Au$_{2}$SnSb (space group P$\bar{6}$m2); r2SCAN; net magnetic moment μ 0.00 Bohr magnetons per atom
RbCuO (space group I4/mmm), temperature: 300; HSE06; κ$_{L}$ along the highest-κ$_{L}$ direction (BTE, HSE06, 300 K) 1.48 W/mK; mean phonon thermal conductivity κ$_{ph}$ at 300 K for isotopically pure material (Boltzmann transport, HSE06) 1.46 W/mK; four-phonon scattering fraction for heat-carrying phonons at 300 K (BTE, HSE06) 13.4 %; phonon mean free path at 50% cumulative lattice thermal conductivity at 300 K (BTE, HSE06) 13.3 nm; κ$_{lat}$ (a axis, 300 K, HSE06 BTE) 1.45 W/mK; BTE-calculated LTC along the b axis at 300 K using HSE06 1.45 W/mK